DFT results

With hybrid DFT (HSE06), we obtain for monoclinic Li4Pb2O3Cl2 in C2/m, No. 12 a calculated minimum direct band gap of 3.62 eV, a ρ of 4.81 g/cm³ and an energy relative to competing phases of 62 meV atom⁻¹.

Calculations on monoclinic Na2Li3B5O10 in P21/c, No. 14 with hybrid DFT (HSE06) yield a cell volume per atom of 10.0 Å^3/atom.

With hybrid DFT (HSE06), we obtain for tetragonal LiVO2 in I41/a, No. 88 a calculated minimum direct band gap of 2.86 eV and a ρ of 4.20 g/cm³. As measured, LiVO2 (R-3m) has a density of 4.4 g/cm³.

Calculations on ilmenite-type MgGeO3 in R-3 with r²SCAN0 yield a net magnetization of 0.00 Bohr magnetons per atom.

With r²SCAN+rVV10, we obtain for tetragonal TlHgInTe4 in I-4, No. 82 a cell volume per atom of 35.4 Å^3/atom.

With r²SCAN+rVV10, we obtain for tetragonal CoO2 (cobalt(IV) oxide) in I4/m, No. 87 a largest site-resolved magnetic moment of 0.65 Bohr magnetons, a magnetization of 0.00 T and a min(E_non-FM) − EFM of -3 meV per magnetic atom.

Calculations on Rh4B in Cmcm with DFT (r2SCAN) yield a cell volume per atom of 12.4 Å^3/atom.

With optB86b-vdW, we obtain for monoclinic Cs5TlTe2S in Pm, No. 6 a ρ of 4.85 g/cm³.

With DFT (r2SCAN), we obtain for monoclinic SrSi(PO4)2 in C2/m, No. 12 a ρ of 3.63 g/cm³, an energy relative to competing phases of -4 meV atom⁻¹ and a cohesive energy per atom of 5.81 eV atom⁻¹.

Calculations on rhombohedral K2Fe2PdO5 in R32, No. 155 with DFT (r2SCAN) yield a ρ of 4.06 g/cm³, an energy relative to competing phases of 63 meV atom⁻¹ and a cohesive energy per atom of 4.43 eV atom⁻¹.

With DFT (r2SCAN), we obtain for tetragonal RhBC4N4 in I-4m2, No. 119 a net magnetization of 0.00 Bohr magnetons per atom.

With r²SCAN+U, with Eu²⁺ and U = 5 eV, we obtain for orthorhombic Eu2(OH)F3 in Pmn21, No. 31 a bottom of the unoccupied 4f states (r2SCAN+U) of 13.9 eV and an uppermost filled 4f level position calculated with r2SCAN + Hubbard U of 3.2 eV.

Calculations on rhombohedral CsIO3 (caesium iodate) in R3m, No. 160 with r²SCAN0 yield an E_f of -0.94 eV atom⁻¹. Experimentally, CsIO3 (phase not stated) has a formation enthalpy of -526.3 kJ/mol (298 K).

Calculations on NaScF4 in P3 with DFT (r2SCAN) yield a bulk modulus B of 92 GPa.

Calculations on rhombohedral Ba2CrRuO6 in R-3m, No. 166 with DFT (r2SCAN) yield an E_f of -2.41 eV atom⁻¹.

Calculations on tetragonal RbNaPdH2 in P4/nmm, No. 129 with DFT (r2SCAN) yield a cell volume per atom of 19.1 Å^3/atom.